[r2SCAN] rhombohedral Nb₃O₂₄P₆Si (R3): volume = 13.5 A^3/atom
[r2SCAN+U] rhombohedral CsF₉Ni₂Ra₂ (R3m): volume = 15.6 A^3/atom
[r2SCAN] tetragonal AuGa₃Ni₄ (P4/mmm): volume = 12.4 A^3/atom
[r2SCAN+rVV10] orthorhombic K₂Se₃Zr (Cmcm): volume = 31.8 A^3/atom